At the r²SCAN+rVV10 level, orthorhombic Ag2 Ba1 S4 Sn1 (I222) shows a density of 5.04 g/cm³, an energy above competing phases of -31 meV/atom and a cohesive energy of 3.97 eV/atom. In the lab, Ag2 Ba1 S4 Sn1 (I222) shows a density of 4.994 g/cm³ (orthorhombic, directly measured density).